DFT results

When AlNi7 in Fm-3m is calculated with DFT-r2SCAN, the magnetization M is 0.50 Bohr magnetons per atom.
When La6P2TeSe3 in C2/m is calculated with r2SCAN+rVV10 (remark: metallic, and in good metals electrons carry most of the heat), the ratio of bulk to shear moduli (K/G) is 1.83, the longitudinal sound velocity is 4.55 km/s, the S-wave velocity VS is 2.56 km/s, the average sound velocity is 2.85 km/s, the Debye temperature is 276 K and the κ_min is 0.57 W/m-K.